DFT results

formula	case	method	remark	Al 2p3/2 BE (vs. E_vac of the adsorbate-free surface, one-point calibration to experiment) [eV]
pristine α-Al2O3(0001)	surface Al atom (bonded to 3 O, and to O of the adsorbate; 0.3 Å above the adsorbate-free surface's top heavy atom) beside intact adsorbed acetylacetone (enol), θ = 0.73 nm⁻²	PBEsol ΔSCF on r2SCAN+rVV10 geometries	its calibration, in a metal, may not carry over; at best metastable, as a reacted form is lower	78.51